First-principles data

DD-RSH-CAM gives the point defect Sb<sub>Cd</sub> in ordered Mg<sub>0.75</sub>Cd<sub>0.25</sub>Te (space group P-43m) (atomically ordered alloy) a nearest-neighbour Sb–Te distance, charge state 0 of 2.95 Å, a distance of the Sb atom from the lattice site, charge 0 of 0.82 Å, a nearest-neighbour Sb–Te distance, charge state -1 of 2.97 Å, a distance of the Sb atom from the lattice site, charge -1 of 1.07 Å, a nearest-neighbour Sb–Te distance, charge state -2 of 2.93 Å and a distance of the Sb atom from the lattice site, charge -2 of 1.67 Å.